LaCu2Si2 (I4/mmm) by RPBE (remark: not checked against measurements) -> combined area of the spin-up and spin-down Fermi surfaces 18.9 Å⁻², ⟨vF⟩ 7.40 ×10⁵ m/s, Fermi-level DOS per atom 0.290 states/(eV atom)
CaAu2 (Imma) by RPBE (remark: not checked against measurements) -> combined area of the spin-up and spin-down Fermi surfaces 19.0 Å⁻², ⟨vF⟩ 8.92 ×10⁵ m/s, Fermi-level DOS per atom 0.329 states/(eV atom)